{"formula": "isolated Ni adatom on Cu(111)", "xc": "transition-state theory on RPBE with r²SCAN+rVV10's prefactor", "remark": "the same calculation in r2SCAN+rVV10 missed its lab check on barriers; only a scale, as the barrier is under 3 kT", "k_hop per path along the easiest direction (T = 25 °C) [s⁻¹]": 4.2e+11, "k_hop per path along the easiest direction (T = 100 °C) [s⁻¹]": 5.8e+11, "k_hop per path along the easiest direction (T = 250 °C) [s⁻¹]": 8.5e+11, "k_hop per path along the easiest direction (T = 400 °C) [s⁻¹]": 1e+12}
{"formula": "a single W adatom on Ru(0001) with Ta in a quarter of its top layer", "xc": "transition-state theory on r²SCAN+rVV10", "remark": "not checked against measurements; the added element's arrangement is assumed", "k_hop per path along the easiest direction (T = 25 °C) [s⁻¹]": 2.2e-17, "k_hop per path along the easiest direction (T = 100 °C) [s⁻¹]": 1.6e-11, "k_hop per path along the easiest direction (T = 250 °C) [s⁻¹]": 7.4e-05, "k_hop per path along the easiest direction (T = 400 °C) [s⁻¹]": 0.37}